Simulation summary

Task: estimate the r2SCAN result for half-Heusler CoTiAs (F-43m, No. 216) (temp. 600 K).
Answer: phonon thermal conductivity 16 W/m·K, lattice contribution to thermal conductivity in the isotopically pure limit 17 W/m·K, phonon thermal conductivity κph in grains of size 100 nm 12 W/m·K, lattice component of thermal diffusivity 5.9 mm²/s, CV per unit volume 2.80 MJ/(m³ K) and anharmonic phonon linewidth as a percentage of phonon frequency (weighted by heat capacity) 0.58

Task: estimate the r2SCAN result for CaLaGa3S7 (P21).
Answer: ωLO,max 432 cm^-1

Task: estimate the r2SCAN result for Sc2Rh4ZnGa (P4/mmm).
Answer: heat of formation -0.94 eV atom⁻¹

Q: What does r2SCAN + spin-orbit coupling give for electrons in α-TeO2 (P41212)?
A: The S at carrier concentration 1e+18 cm⁻³ and T = 900 K is -776 μV/K, the S at carrier concentration 1e+19 cm⁻³ and T = 900 K is -578 μV/K, the S at carrier concentration 1e+20 cm⁻³ and T = 900 K is -380 μV/K and the S at carrier concentration 1e+21 cm⁻³ and T = 900 K is -184 μV/K.

Q: What does HSE06 + spin-orbit coupling give for holes in SrBa₂B₆O₁₂ (R-3c, No. 167)?
A: The S at carrier concentration 1e+18 cm⁻³ and T = 300 K is 716 μV/K, the S at carrier concentration 1e+19 cm⁻³ and T = 300 K is 517 μV/K, the S at carrier concentration 1e+20 cm⁻³ and T = 300 K is 318 μV/K and the S at carrier concentration 1e+21 cm⁻³ and T = 300 K is 114 μV/K.

Q: What does r2SCAN+rVV10 give for CrSbS₄ (C2/m, No. 12)?
A: The vib. free energy (50 K) is 43 meV/atom, the vib. free energy (100 K) is 41 meV/atom, the vib. free energy (200 K) is 29 meV/atom, the vib. free energy (298 K) is 6 meV/atom, the vib. free energy (600 K) is -103 meV/atom and the vib. free energy (1000 K) is -306 meV/atom.

Task: estimate the PBEsol + spin-orbit coupling result for Pt₂NbTa (Cmmm, No. 65).
Answer: median phonon energy weighted by contribution to the resistivity at 77 K 15 meV

Q: What does r2SCAN + spin-orbit coupling give for holes in TeS₂O₈ (C2/m, No. 12) (remark: The holes are so heavy that they may hop rather than move in bands, which the calculation assumes)?
A: The (S²σ/τ)_max at T = 300 K is 15 ×10¹⁰ W/(m K² s), the (S²σ/τ)_max at T = 600 K is 11 ×10¹⁰ W/(m K² s) and the (S²σ/τ)_max at T = 900 K is 8.7 ×10¹⁰ W/(m K² s).

Q: What does r2SCAN give for Ga₅AgS₈ (P-42m, No. 111) (temp. 600 K)?
A: The phonon thermal conductivity is 1.8 W/m·K, the lattice contribution to thermal conductivity in the isotopically pure limit is 1.8 W/m·K, the phonon thermal conductivity κph in grains of size 100 nm is 1.4 W/m·K, the lattice component of thermal diffusivity is 0.96 mm²/s, the CV per unit volume is 1.84 MJ/(m³ K) and the anharmonic phonon linewidth as a percentage of phonon frequency (weighted by heat capacity) is 3.9.

Task: estimate the r2SCAN result for MgSrBaTeO₆ (F-43m, No. 216).
Answer: average on-site IFC (Ba) 150 N/m, average on-site IFC (Sr) 77 N/m, average on-site IFC (Mg) 142 N/m, average on-site IFC (Te) 774 N/m and average on-site IFC (O) 198 N/m

Task: estimate the r2SCAN + spin-orbit coupling result for HoNiBi (F-43m) (remark: The undoped crystal's own electrons and holes change the coefficient by 10 μV/K or more up to 10¹⁸ per cm³ at 300 K, up to 10¹⁹ at 600 K and up to 10²⁰ at 900 K, and the second set's often at heavier doping and lower temperature too. Those values, of which some even have their sign reversed, hang on the gap, and on giving electrons and holes the same relaxation time. In the DFT code and without spin-orbit coupling, HSE06 gives these bands a gap of 0.30 eV).
Answer: intrinsic electron or hole concentration at 300 K 3.9e+17 cm^-3, intrinsic electron or hole concentration at 600 K 1e+19 cm^-3 and intrinsic electron or hole concentration at 900 K 3.8e+19 cm^-3

Task: estimate the r2SCAN and r2SCAN+rVV10 result for SnThI₆ (P-31c, No. 163).
Answer: ε∞ 5.64, lattice contribution to the permittivity ε_latt 12.7, refractive index 2.38, birefringence Δn 0.049, sub-gap reflectivity R 0.166 and high-frequency polarizability α∞ 50.4 Å³ per formula unit